| Crystal | Space group | Method | Elastic modulus C44 [GPa] | Poisson's ratio (Voigt–Reuss–Hill average) | Isotropic aggregate V_P [km s⁻¹] | Isotropic aggregate V_S [km s⁻¹] | θ_D from elastic constants [K] |
|---|---|---|---|---|---|---|---|
| Cu2HfP2 | P-3m1 | PET-OMAD-S (machine-learned potential) | 27.31 | 0.352 | 4.925 | 2.353 | 320.4 |
| TaRhCo | P63/mmc | MACE-MPA-0 (machine-learned potential) | 89.66 | 0.325 | 5.613 | 2.860 | 396.3 |
| tetragonal cesium sodium osmium oxide CsNaOsO4 | I-4, tetragonal | MACE-MPA-0 (machine-learned potential) | 2.22 | 0.372 | 2.367 | 1.068 | 124.6 |
| tetragonal CsMg4SbBi2 | P4/mmm, tetragonal | SevenNet-l3i5 (machine-learned potential) | 4.53 | 0.319 | 2.230 | 1.150 | 119.2 |